Computed values

Crystal & Symmetry & Case & Method & Result & experiment \\
\hline
zinc-blende BP & F-43m & (110) surface, 8.0 Å film & WC & electron affinity χ 5.18 eV & - \\
W₂Ga₅ & P4/mbm & - & DFT (PBEsol) & formation energy 0.01 eV atom⁻¹ & - \\
CuPt-ordered GaP₀.₅As₀.₅ & - & - & GLLB-SC & calculated VBM–CBM gap 1.81 eV & GaP0.5As0.5 (alloy, F-43m): band gap 2.05 eV \\
CoNiSi2 & Pmc21 & (010) surface, 5.8 Å film & DFT-LDA & D(E) averaged from about 0.2 eV below to about 0.2 eV above E_F 0.755 states/eV per atom & - \\